Simulation summary

When the (110) surface of monoclinic AuBaO<sub>2</sub> (C2/m) (20.6 Å slab) is calculated with MS1 (remark: doubtful: it includes the strain energy of another functional's geometry), the surface energy is 1.05 J/m².

We ran r2SCAN+SOC on the (11-20) surface of hexagonal WTa<sub>2</sub>N<sub>3</sub> (P-6m2) (5.8 Å slab) (remark: doubtful: it includes the strain energy of another functional's geometry) and found that its surface energy is 2.73 J/m².